Computed values

According to r²SCAN, TiCoPd2 [P4/mmm] has a number of electrons in occupied 3d states per Ti atom of 2.8, a titanium 3d band centre (filled states only, Fermi level at zero) of -2.67 eV, a number of electrons in occupied 3d states per Co atom of 7.8, a cobalt 3d band centre (filled states only, Fermi level at zero) of -2.18 eV, a number of electrons in occupied 4d states per Pd atom of 9.2 and a palladium 4d band centre (filled states only, Fermi level at zero) of -3.97 eV.